Calculated properties

At the HSE06 level, MgZr(PO4)2·4H2O (P-1) shows a calculated energy band gap of 6.47 eV.
According to diffusion Monte Carlo on cohesion (with LDA's fixed nodes), palmierite-type Ba$_3$Nb$_2$O$_8$ has a DMC cohesive energy of 6.29 eV atom⁻¹.